Computed values

tetragonal intermetallic BaYPt2 (P4/mmm), with the lattice vectors of CaYPt2 / OFR2 / density of states within about 0.2 eV of the Fermi level: 0.377 states/eV per atom / mean Fermi velocity: 6.618 10⁵ m/s
D019 Fe3Ga (P63/mmc), +1.6% uniaxial strain along [0001] / r2SCAN+SOC / density of states within about 0.2 eV of the Fermi level: 0.528 states/eV per atom / largest spin moment on one atom: 2.511 μB / largest orbital moment on one atom, in size: 0.044 μB [experimental value: unstrained Fe3Ga (Fm-3m): ordered moment = 2.18 μB (for Fe, 298 K, site D)]
tetragonal BaCd2PtSi (barium cadmium platinum silicide) (I4mm) / DFT (LDA) / density of states within about 0.2 eV of the Fermi level: 0.456 states/eV per atom
B20 PtAl (P213), uniaxial [111] strain of +3.6% / DFT-HSE06 / density of states within about 0.2 eV of the Fermi level: 0.159 states/eV per atom / energy relative to the unstrained cell: 12.16 meV/atom / uniaxial stress, positive in tension: 7.375 GPa
rhombohedral intermetallic SrMg2Zn2Ga2 (R-3m) / DFT-HSE06 / density of states within about 0.2 eV of the Fermi level: 0.215 states/eV per atom
VPt (P4/mmm), +2% biaxial strain in the (001) plane, other dimensions held / WC / density of states within about 0.2 eV of the Fermi level: 0.813 states/eV per atom / mean Fermi velocity: 3.952 10⁵ m/s / energy relative to the unstrained cell: 21.00 meV/atom / mean in-plane stress, positive in tension: 11.08 GPa
tetragonal BaO2 (barium oxide) (I41/amd) / DFT-PBEsol (remark: doubtful: a missing or small moment may come from starting with too little spin, or none) / density of states within about 0.2 eV of the Fermi level: 1.336 states/eV per atom / energy relative to the I4/mmm structure: 984.6 meV/atom
tetragonal Ba2WO4 (barium tungsten oxide) (I4/mmm) / WC / density of states within about 0.2 eV of the Fermi level: 0.360 states/eV per atom
LaPt3Ga4 (P4/mmm) / DFT-r2SCAN / density of states within about 0.2 eV of the Fermi level: 0.441 states/eV per atom
monoclinic intermetallic Mo3Pt (P2/m) / DFT-HSE06 / density of states within about 0.2 eV of the Fermi level: 0.643 states/eV per atom / mean Fermi velocity: 4.596 10⁵ m/s
MgPt2Si (I4/mmm) / TPSS / density of states within about 0.2 eV of the Fermi level: 0.714 states/eV per atom / mean Fermi velocity: 4.118 10⁵ m/s
BaIr2O6 (P-31m) / DFT-HSE06 / density of states within about 0.2 eV of the Fermi level: 0.085 states/eV per atom
Ca2Os2Ge2C (C2/m), +1.2% shear strain between [010] and [001] / r2SCAN+SOC / density of states within about 0.2 eV of the Fermi level: 0.332 states/eV per atom
rhombohedral Lu2N (lutetium nitride) (R-3m), with the lattice vectors of Sc2N / mBEEF / density of states within about 0.2 eV of the Fermi level: 0.510 states/eV per atom / mean Fermi velocity: 4.246 10⁵ m/s
MoP (P-6m2) / WC / density of states within about 0.2 eV of the Fermi level: 0.407 states/eV per atom / mean Fermi velocity: 6.022 10⁵ m/s
tetragonal Sc2SbTe (P4/mmm) / OFR2 / density of states within about 0.2 eV of the Fermi level: 0.497 states/eV per atom / mean Fermi velocity: 5.334 10⁵ m/s
AgNiSn (P42/mmc) / DFT-r2SCAN / density of states within about 0.2 eV of the Fermi level: 0.430 states/eV per atom
hexagonal intermetallic WPt3 (P63/mmc) / DFT (LDA) / density of states within about 0.2 eV of the Fermi level: 0.583 states/eV per atom
monoclinic ordered Si0.5Ge0.125Sn0.375 (Cm) / vdW-DF2 / density of states within about 0.2 eV of the Fermi level: 0.057 states/eV per atom
hexagonal intermetallic Au5In (P-6m2) / DFT-r2SCAN / density of states within about 0.2 eV of the Fermi level: 0.282 states/eV per atom / Drude plasma energy (mean over directions): 7.741 eV / Drude plasma energy (in the basal plane): 7.447 eV / Drude plasma energy (along c): 8.300 eV / resistivity times mean free path, ρλ (mean over directions): 10.64 10⁻¹⁶ Ω m² / resistivity times mean free path, ρλ (in the basal plane): 10.65 10⁻¹⁶ Ω m²
tetragonal intermetallic TiIrRuAl6 (P4mm) / SCAN / density of states within about 0.2 eV of the Fermi level: 0.435 states/eV per atom
YZn3Ru2 (Cmmm), on the lattice of YZn3Co2 / DFT (LDA) / density of states within about 0.2 eV of the Fermi level: 0.490 states/eV per atom
TaRu5Si4 (P4/mmm) / DFT-r2SCAN / density of states within about 0.2 eV of the Fermi level: 0.345 states/eV per atom
tetragonal Ca4GaSb (calcium gallium antimonide) (P4/mmm) / PBEsol+SOC / density of states within about 0.2 eV of the Fermi level: 0.424 states/eV per atom
trigonal RbNaZnF6 (rubidium sodium zinc fluoride) (P312) / DFT-HSE06 (remark: doubtful: a missing or small moment may come from starting with too little spin, or none) / density of states within about 0.2 eV of the Fermi level: 1.176 states/eV per atom
rhombohedral PtSe (platinum selenide) (R3m), +2% equibiaxial strain in (0001) / DFT-r2SCAN / density of states within about 0.2 eV of the Fermi level: 0.462 states/eV per atom / energy relative to the unstrained cell: 8.725 meV/atom / mean in-plane stress, positive in tension: 3.467 GPa
monoclinic Hf2NbVN2 (hafnium niobium vanadium nitride) (Pm) / DFT-HSE06 / density of states within about 0.2 eV of the Fermi level: 0.253 states/eV per atom
CaF2-type NiSi2 / DFT (LDA) / density of states within about 0.2 eV of the Fermi level: 0.288 states/eV per atom / mean Fermi velocity: 6.642 10⁵ m/s
PdAu2Zn2 (R-3m), at 6 GPa / MS0 / density of states within about 0.2 eV of the Fermi level: 0.200 states/eV per atom
alpha-FeSi2, -1.6% equibiaxial strain in (001) / MS2 / density of states within about 0.2 eV of the Fermi level: 0.362 states/eV per atom / mean Fermi velocity: 2.849 10⁵ m/s / energy relative to the unstrained cell: 8.764 meV/atom / mean in-plane stress, positive in tension: -7.343 GPa
hexagonal Cr3N (chromium nitride) (P6322) / DFT-r2SCAN / density of states within about 0.2 eV of the Fermi level: 0.893 states/eV per atom
trigonal NbMoS3Se (P3m1) / rVV10+SOC / density of states within about 0.2 eV of the Fermi level: 0.524 states/eV per atom